First-principles data

With r²SCAN+SOC, we obtain for a Se-for-As substitution (next to 2 Cu and 2 Ge) in CuGe2As3 (Cm, monoclinic) (1 out of 15) a D(E) averaged from about 0.4 eV below to about 0.4 eV above E_F of 0.174 states/eV per atom.
With r²SCAN, we obtain for a neutral Ba monovacancy in BaCuCrTe3 (P21/m, monoclinic) (periodic cell with 24 atoms) (remark: doubtful: the moment doesn't fit the electron count, so bands are partly filled on this k-mesh) a total spin moment per cell of 10.93 μB and a maximum site-projected spin moment of 3.369 μB.